Simulation summary

CdCr₂S₄ thiospinel (+1% (001) biaxial strain) was studied in PET-OMat-S (machine-learned potential), where its frequency of the lowest Γ-point optical mode (negative values denote imaginary frequencies) equals 85.58 1/cm. Within MACE-MPA-0 (machine-learned potential), rhombohedral LuAlO₃ (R32) is found to have a frequency of the lowest Γ-point optical mode (negative values denote imaginary frequencies) of 148.4 1/cm. rhombohedral Sr₃CaPtO₆ (R3̄c) was studied in DFT-PBE, where its frequency of the lowest Γ-point optical mode (negative values denote imaginary frequencies) equals 104.7 1/cm, its ⟨ε_∞⟩ equals 4.551, its directionally averaged long-wavelength refractive index equals 2.133 and its birefringence (n_e − n_o) equals 0.077. Within PET-MAD-S 1.6 (machine-learned potential), monoclinic ordered Sn₀.₅Ge₀.₅O₂ (P2₁/c) is found to have a frequency of the lowest Γ-point optical mode (negative values denote imaginary frequencies) of 68.63 1/cm. Within PET-OMat-S+D3(BJ) (machine-learned potential), trigonal In₈Te₄Se₃S (P3m1) is found to have a frequency of the lowest Γ-point optical mode (negative values denote imaginary frequencies) of 11.44 1/cm. hexagonal MoSSe (P6̄m2) (-1% (0001) biaxial strain) was studied in DFT (LDA), where its frequency of the lowest Γ-point optical mode (negative values denote imaginary frequencies) equals 32.92 1/cm. In the lab, Zr0.5Ti0.5O2 (Pbcn) shows a refractive index of 2.2 (film, at 500 nm). orthorhombic ordered Zr₀.₅Ti₀.₅O₂ (Pmma) (under biaxial strain of -4.5% in the (001) plane, other dimensions fixed) was studied in DFT-PBEsol, where its frequency of the lowest Γ-point optical mode (negative values denote imaginary frequencies) equals -184.2 1/cm, its ⟨ε_∞⟩ equals 5.437 and its directionally averaged long-wavelength refractive index equals 2.332. Within DFT (LDA), hexagonal NbMoN₂ (P6₃/mmc) is found to have a frequency of the lowest Γ-point optical mode (negative values denote imaginary frequencies) of 139.5 1/cm. trigonal CsRbHfF₆ (P3m1) was studied in PET-MAD-S 1.6 (machine-learned potential), where its frequency of the lowest Γ-point optical mode (negative values denote imaginary frequencies) equals 50.95 1/cm. Within SevenNet-0 (machine-learned potential), hexagonal ordered Pd₂Ge₀.₅Si₀.₅ (P6̄m2) is found to have a frequency of the lowest Γ-point optical mode (negative values denote imaginary frequencies) of -55.95 1/cm. rhombohedral Ta₃W₄ (R3) was studied in PET-MAD-S 1.6 (machine-learned potential), where its frequency of the lowest Γ-point optical mode (negative values denote imaginary frequencies) equals 106.2 1/cm. rhombohedral AlBNAs (R3m) (under biaxial strain of -2.25% in the (0001) plane, other dimensions fixed) was studied in DFT-PBE, where its frequency of the lowest Γ-point optical mode (negative values denote imaginary frequencies) equals 155.9 1/cm. MoWSe6 (P4mm) was studied in PET-OMAD-S (machine-learned potential) (remark: doubtful: it relaxed to a cell whose proportions differ from the given one's by over 8%), where its frequency of the lowest Γ-point optical mode (negative values denote imaginary frequencies) equals -65.12 1/cm. Within DFT-PBEsol, tetragonal CoNiSi₄ (P4/mmm) (pressurized to 6 GPa) is found to have a frequency of the lowest Γ-point optical mode (negative values denote imaginary frequencies) of 192.1 1/cm. rhombohedral ordered Si₀.₅Ge₀.₅ (R3m) (+2.4% (0001) biaxial strain) was studied in Tersoff (force field), where its frequency of the lowest Γ-point optical mode (negative values denote imaginary frequencies) equals 168.9 1/cm. Within Stillinger-Weber (force field), orthorhombic CdZnSeTe (Pmm2) (-0.8% (100) biaxial strain) is found to have a frequency of the lowest Γ-point optical mode (negative values denote imaginary frequencies) of 96.69 1/cm. Within revPBE, C15 HfV₂ is found to have a frequency of the lowest Γ-point optical mode (negative values denote imaginary frequencies) of -103.0 1/cm. orthorhombic ZnSiPSb (Pmm2) was studied in DFT-PBE, where its frequency of the lowest Γ-point optical mode (negative values denote imaginary frequencies) equals -84.46 1/cm. fluorite-type Al2Cu (Fm-3m) (at 20 GPa) was studied in PBE+D3, where its frequency of the lowest Γ-point optical mode (negative values denote imaginary frequencies) equals 340.3 1/cm. trigonal ordered ZnS₀.₅Se₀.₅ (P3m1) (+1% (0001) biaxial strain) was studied in DFT (r2SCAN), where its frequency of the lowest Γ-point optical mode (negative values denote imaginary frequencies) equals 63.11 1/cm. Within SevenNet-l3i5 (machine-learned potential), monoclinic Sc₂CoNbO₆ (C2/m) is found to have a frequency of the lowest Γ-point optical mode (negative values denote imaginary frequencies) of 25.00 1/cm. trigonal In₆P₂As₃Sb (P3m1) was studied in PET-OMAD-S (machine-learned potential), where its frequency of the lowest Γ-point optical mode (negative values denote imaginary frequencies) equals 35.43 1/cm. TiAl (P-6m2) was studied in DFT-PBEsol, where its frequency of the lowest Γ-point optical mode (negative values denote imaginary frequencies) equals 178.8 1/cm. trigonal HfTi₂C₂N (P3̄m1) was studied in PET-OMAD-S (machine-learned potential), where its frequency of the lowest Γ-point optical mode (negative values denote imaginary frequencies) equals 160.2 1/cm.